Within r2SCAN meta-GGA, Sn4As3P (P4/mmm) is found to have an interband imaginary permittivity ε″ at 0.5 eV of 3.1, an interband imaginary permittivity ε″ at 0.75 eV of 1.2, an interband imaginary permittivity ε″ at 1 eV of 1.0, an interband imaginary permittivity ε″ at 1.25 eV of 3.4, an interband imaginary permittivity ε″ at 1.5 eV of 17 and an interband imaginary permittivity ε″ at 2 eV of 52. Within r2SCAN meta-GGA, LaYRu (P21/c) is found to have an interband imaginary permittivity ε″ at 3 eV of 15 and an interband imaginary permittivity ε″ at 5 eV of 6.8. In$_{5}$Zn$_{3}$Ca$_{2}$ (Ibam) was studied in r2SCAN meta-GGA, where its interband imaginary permittivity ε″ at 3 eV equals 16 and its interband imaginary permittivity ε″ at 5 eV equals 3.6. InRhPt$_{2}$ (I4/mmm) was studied in r2SCAN meta-GGA, where its interband imaginary permittivity ε″ at 0.5 eV equals 44, its interband imaginary permittivity ε″ at 0.75 eV equals 38, its interband imaginary permittivity ε″ at 1 eV equals 32, its interband imaginary permittivity ε″ at 1.25 eV equals 32, its interband imaginary permittivity ε″ at 1.5 eV equals 33 and its interband imaginary permittivity ε″ at 2 eV equals 23. La3Au2N (Cmcm) was studied in r2SCAN meta-GGA, where its interband imaginary permittivity ε″ at 3 eV equals 5.3 and its interband imaginary permittivity ε″ at 5 eV equals 8.2. Ca2RhSi3 (Fmmm) was studied in r2SCAN meta-GGA, where its interband imaginary permittivity ε″ at 3 eV equals 10 and its interband imaginary permittivity ε″ at 5 eV equals 5.4. Within r2SCAN+rVV10, ordered In$_{0.5}$Al$_{0.5}$Se (I4/mcm) is found to have an interband imaginary permittivity ε″ at 3 eV of 4.8 and an interband imaginary permittivity ε″ at 5 eV of 11. Within r2SCAN meta-GGA, Sr3Cu4Ga4 (I-43m) is found to have an interband imaginary permittivity ε″ at 0.5 eV of 46, an interband imaginary permittivity ε″ at 0.75 eV of 28, an interband imaginary permittivity ε″ at 1 eV of 26, an interband imaginary permittivity ε″ at 1.25 eV of 27, an interband imaginary permittivity ε″ at 1.5 eV of 28 and an interband imaginary permittivity ε″ at 2 eV of 20. Within r2SCAN meta-GGA, Zn$_{4}$Sr$_{3}$Ge$_{2}$ (C2/m) is found to have an interband imaginary permittivity ε″ at 3 eV of 7.8 and an interband imaginary permittivity ε″ at 5 eV of 4.7. Rh2MnAl (Fm-3m) was studied in r2SCAN meta-GGA, where its interband imaginary permittivity ε″ at 3 eV equals 13 and its interband imaginary permittivity ε″ at 5 eV equals 7.0. In$_{4}$Ag$_{4}$Sr$_{3}$ (Immm) was studied in r2SCAN meta-GGA, where its interband imaginary permittivity ε″ at 0.5 eV equals 96, its interband imaginary permittivity ε″ at 0.75 eV equals 45, its interband imaginary permittivity ε″ at 1 eV equals 28, its interband imaginary permittivity ε″ at 1.25 eV equals 21, its interband imaginary permittivity ε″ at 1.5 eV equals 18 and its interband imaginary permittivity ε″ at 2 eV equals 6.6. InIrRuSc (Pmmm) was studied in r2SCAN meta-GGA, where its interband imaginary permittivity ε″ at 3 eV equals 15 and its interband imaginary permittivity ε″ at 5 eV equals 12. Within r2SCAN meta-GGA, Al$_{2}$ZnZr$_{3}$ (P4/mmm) is found to have an interband imaginary permittivity ε″ at 3 eV of 15 and an interband imaginary permittivity ε″ at 5 eV of 8.9. Within r2SCAN meta-GGA, Al$_{3}$Cu$_{2}$NiScY$_{2}$ (Amm2) is found to have an interband imaginary permittivity ε″ at 0.5 eV of 50, an interband imaginary permittivity ε″ at 0.75 eV of 34, an interband imaginary permittivity ε″ at 1 eV of 28, an interband imaginary permittivity ε″ at 1.25 eV of 21, an interband imaginary permittivity ε″ at 1.5 eV of 20 and an interband imaginary permittivity ε″ at 2 eV of 19. ZnAu$_{9}$Mg$_{2}$ (P4/mmm) was studied in r2SCAN meta-GGA, where its interband imaginary permittivity ε″ at 3 eV equals 9.5 and its interband imaginary permittivity ε″ at 5 eV equals 4.7. AgTiZr$_{2}$O (P4/mmm) was studied in r2SCAN meta-GGA, where its interband imaginary permittivity ε″ at 0.5 eV equals 61, its interband imaginary permittivity ε″ at 0.75 eV equals 43, its interband imaginary permittivity ε″ at 1 eV equals 34, its interband imaginary permittivity ε″ at 1.25 eV equals 26, its interband imaginary permittivity ε″ at 1.5 eV equals 23 and its interband imaginary permittivity ε″ at 2 eV equals 21. Within r2SCAN+rVV10, PtTi2Te6 (P-31m) is found to have an interband imaginary permittivity ε″ at 3 eV of 15 and an interband imaginary permittivity ε″ at 5 eV of 6.5. Within r2SCAN meta-GGA, ZnTa$_{5}$ (Cmmm) is found to have an interband imaginary permittivity ε″ at 3 eV of 16 and an interband imaginary permittivity ε″ at 5 eV of 13. Within r2SCAN meta-GGA, ordered Ta$_{0.5}$Nb$_{0.5}$Ir (P4/mmm) is found to have an interband imaginary permittivity ε″ at 0.5 eV of 40, an interband imaginary permittivity ε″ at 0.75 eV of 23, an interband imaginary permittivity ε″ at 1 eV of 12, an interband imaginary permittivity ε″ at 1.25 eV of 6.2, an interband imaginary permittivity ε″ at 1.5 eV of 5.7 and an interband imaginary permittivity ε″ at 2 eV of 18. LaPd3Al2 (Cmcm) was studied in r2SCAN meta-GGA, where its interband imaginary permittivity ε″ at 3 eV equals 11 and its interband imaginary permittivity ε″ at 5 eV equals 7.0. Within r2SCAN+rVV10, La$_{3}$SiN (P4/mbm) is found to have an interband imaginary permittivity ε″ at 3 eV of 12 and an interband imaginary permittivity ε″ at 5 eV of 6.8. ZnMg$_{6}$Ca$_{2}$ (C2/m) was studied in r2SCAN meta-GGA, where its interband imaginary permittivity ε″ at 0.5 eV equals 119, its interband imaginary permittivity ε″ at 0.75 eV equals 86, its interband imaginary permittivity ε″ at 1 eV equals 48, its interband imaginary permittivity ε″ at 1.25 eV equals 28, its interband imaginary permittivity ε″ at 1.5 eV equals 19 and its interband imaginary permittivity ε″ at 2 eV equals 9.4. Zr4AlC2Se (P-6m2) was studied in r2SCAN meta-GGA, where its interband imaginary permittivity ε″ at 0.5 eV equals 42, its interband imaginary permittivity ε″ at 0.75 eV equals 34, its interband imaginary permittivity ε″ at 1 eV equals 28, its interband imaginary permittivity ε″ at 1.25 eV equals 22, its interband imaginary permittivity ε″ at 1.5 eV equals 22 and its interband imaginary permittivity ε″ at 2 eV equals 14. Al$_{4}$Pt$_{4}$Ca$_{3}$ (I-43m) was studied in r2SCAN meta-GGA, where its interband imaginary permittivity ε″ at 0.5 eV equals 87, its interband imaginary permittivity ε″ at 0.75 eV equals 67, its interband imaginary permittivity ε″ at 1 eV equals 33, its interband imaginary permittivity ε″ at 1.25 eV equals 24, its interband imaginary permittivity ε″ at 1.5 eV equals 19 and its interband imaginary permittivity ε″ at 2 eV equals 18.